IrPt [R3̄m, no. 166], (0001) face, slab: large by BEEF-vdW, on RPBE's structures => H adsorption energy (BEEF-vdW) -0.13 eV, O adsorption energy (BEEF-vdW) 1.77 eV, hydrogen adsorption energy minus oxygen adsorption energy with the BEEF-vdW functional -1.90 eV